W3TiSe4Te4 (Pmm2) by r²SCAN => computed band gap 0.00 eV
HfV3CN3 (I4mm, #107) by HSE06 => computed band gap 0.00 eV